r²SCAN predicts that SrPtGe$_{3}$ [#107] has a D(E) averaged from about 0.2 eV below to about 0.2 eV above E$_{F}$ of 0.320 states/eV per atom, a Drude ħω_p (rms average over x, y and z) of 4.801 eV, an ab-plane unscreened plasma frequency of 5.070 eV, a Drude ħω_p (c-axis component) of 4.213 eV, an orientation-averaged ρλ product of 17.65 10⁻¹⁶ Ω m² and a basal-plane resistivity scaling figure of merit (ρ$_{0λ}$) of 16.54 10⁻¹⁶ Ω m². rVV10 gives Nb$_{2}$ZnCl$_{6}$ [#12] a formation energy from the elements of -1.3 eV/atom.